Calculated properties

Crystal  Space group  System  Method  Remark  Result  measured
BiSbS3  C2/m, No. 12  two-dimensional crystal, layer number N = 1  HSE06@PBE  -  ionization potential 6.58 eV  -
CuNi2Co  P4mm, No. 99  -  EAM (force field)  -  shear modulus (Hill average) 74.93 GPa; Young's modulus (Hill average) 195.0 GPa; elastic constant C11 290.0 GPa; elastic constant C12 67.50 GPa; elastic constant C13 135.1 GPa; elastic constant C33 216.7 GPa  -
In4Ca4Sb3As  R3m, No. 160  -  PET-OMAD-S (machine-learned potential)  -  volume 29.5 Å³ per atom  -
2H-AlP  -  Te dopant on a P site (TeP), 4.17% Te substitution  GGA-PBE  -  calculated widest gap near the Fermi level 1.935 eV; calculated gap between filled and empty levels 0.000 eV  undoped AlP (phase not stated): band gap = 2.45 eV (approximate)
SnSi4C5  Cm, No. 8  -  GGA-PBE  -  calculated band gap 0.84 eV  -
VTiO4(010)  Cmmm, No. 65  d_slab = 13.0 Å  GGA-PBEsol  -  density of states within about 0.2 eV of the Fermi level 0.372 states/eV per atom; spin polarisation near the Fermi level 99.58 %; largest spin moment on one atom 1.068 μB  -
WNb2  P-3m1  neutral W vacancy, under +1% of biaxial strain in the (0001) plane ({111} on the underlying cubic axes), 27-atom cell  GGA-PBE  -  density of states within about 0.4 eV of the Fermi level 1.012 states/eV per atom  -
PbSi2N4  I-42d, No. 122  -  HSE  doubtful  calculated widest gap near the Fermi level 2.018 eV  -
Pb2CGe(10-10)  P63mc, No. 186  d_slab = 10.7 Å  GGA-PBE  -  mean distance to the nearest neighbour 2.435 Å; distance between the film's outermost nuclei 9.325 Å; shortest distance between two atoms 2.195 Å  -
H2CrO2  Cmc21, No. 36  two-dimensional crystal, layer number N = 1  r²SCAN  not the ground state; doubtful  hole mass (harmonic mean over directions) 2.321 m_e  -
Cd2MgTe3  P3m1, No. 156  -  r²SCAN+D4  -  calculated smallest direct gap 1.491 eV  -
NaCdP  P63mc  In substituting for Cd, 1 in 8  MACE-MPA-0 (machine-learned potential)  -  substitution energy 0.18 eV  -
Pd2GeSi(010)  P21/m, No. 11  d_slab = 3.5 Å  GGA-PBE  -  work function 4.55 eV  -
As2Se3  R-3m, No. 166  two-dimensional crystal, layer count 2  PBE+D3(BJ)  -  cleavage energy 0.42 J/m²  -
orthorhombic IrSi(100)  -  d_slab = 8.3 Å  GGA-PBEsol  -  mean distance to the nearest neighbour 2.382 Å; distance between the film's outermost nuclei 7.253 Å; shortest distance between two atoms 2.355 Å  -
Heusler InAg2Li(110)  -  d_slab = 7.1 Å  GGA-PBE  doubtful: the cell's symmetry or starting geometry may have kept it from a lower structure  surface energy 0.72 J/m²  -